free-standing HfO2 slab (parent phase: polar orthorhombic Pca21, orientation: (111), cation layers: 5), c as the polar axis, 1 O removed from each side per 45 Å² cell, 2 Cl added for every O removed by one-shot HSE06 on r2SCAN+rVV10 orbitals and geometries (remark: not checked against measurements; includes the effect of the field from its faces' net charge) → slab excess energy over the bulk crystal and isolated HCl and H2O at 0 K, divided by the combined area of both faces 0.784 J/m², E_form referenced to monoclinic P21/c bulk and free molecular HCl and H2O at 0 K 291.6 meV per cation, total-energy change per oxygen atom of the bare film replaced by 2 Cl, with uptake of HCl and release of H2O (exothermic if negative) -1.606 eV
free-standing ZrO2 slab (parent phase: polar orthorhombic Pca21, orientation: (001), cation layers: 3), polar c axis, bare surfaces, positive and negative faces defined by the polarization before relaxation by PBEsol on r2SCAN+rVV10 geometries (remark: not checked against measurements; the film left that phase as it relaxed, and what it became depends on the search) → surface excess energy per unit area relative to the parent crystal, averaged over both sides 1.368 J/m², energy above the bulk monoclinic (P21/c) polymorph 812.1 meV per cation, vacuum level on the side the polarization points toward minus that on the opposite side -0.02 eV
free-standing Hf0.5Zr0.5O2 slab (parent phase: polar orthorhombic Pca21, orientation: (111), cation layers: 5), pristine surfaces, applied biaxial strain -1.5%, c-axis polarization, Hf and Zr occupying alternate cation planes by PBEsol on r2SCAN+rVV10 geometries (remark: not checked against measurements; includes the effect of the field from its faces' net charge) → surface excess energy per unit area, averaged over both sides and referenced to the equally strained crystal 1.298 J/m², total energy minus that of the strain-free bulk P21/c structure 427.3 meV per cation